GGA-PBEsol run on C₄Si (R3̄m, no. 166) finished: lattice constant a = 2.758 Å, lattice constant c = 34.27 Å, density = 3.360 g/cm³, mean distance to the nearest neighbour = 1.605 Å, shortest distance between two atoms = 1.531 Å
r²SCAN run on Ta₂ZrC₃(101̄0) surface (P3̄m1, no. 164), thickness t = 5.5 Å finished: surface energy = 3.8 J/m²
GGA-PBEsol run on chalcopyrite MgSiN2 (I-42d), (110) surface, 8.1 Å film finished: surface energy = 2.2 J/m²
rev-vdW-DF2 run on Ta₂HfC₃ (I4/mmm, no. 139) finished: volume = 11 Å³ per atom
DFT-LDA run on yttrium(III) chloride (YCl₃) (C2/m, no. 12), 2D sheet, thickness of 2 layers finished: ionization potential = 8.4 eV
r2SCAN+D3(BJ) run on ordered W₀.₅Mo₀.₅Te₂ (Cm, no. 8), 2D sheet, 1L finished: electron affinity = 3.8 eV
r²SCAN run on rutile manganese difluoride finished: computed widest gap near the Fermi level = 3.013 eV, computed gap between filled and empty levels = 3.013 eV [lab value: band gap 9.0 eV (rutile)]
GGA-PBEsol run on ZrTi2VSi4 (Pmmm) finished: computed band gap = 0.0 eV